We ran CCSD(T)//ωB97X-D3(BJ) on gaseous SiHBrI (name: bromoiodosilyl radical) (remark: not checked against measurements) and found that its vertical ionization energy is 8.33 eV, its vertical electron affinity is 1.80 eV, its adiabatic electron affinity is 2.69 eV and its anion vertical detachment energy is 3.30 eV.

When gaseous Ir(NMe2) (name: (dimethylamido)iridium) is calculated with B2GP-PLYP-D3(BJ)//ωB97X-D3(BJ) (remark: not checked against measurements), the vertical ionization energy is 7.51 eV.

When gaseous TeOBr2 (name: dibromooxotellurium) is calculated with CCSD(T)//ωB97X-D3(BJ) (remark: not checked against measurements), the vertical ionization energy is 10.32 eV, the adiabatic ionization energy is 10.10 eV, the vertical electron affinity is 1.10 eV, the adiabatic electron affinity is 2.75 eV and the anion vertical detachment energy is 3.99 eV.

We ran r2SCAN-D4//ωB97X-D3(BJ) on gaseous Ge(allyl)Me3 (name: (allyl)trimethylgermane) (remark: not checked against measurements) and found that its vertical ionization energy is 8.42 eV and its adiabatic ionization energy is 7.70 eV.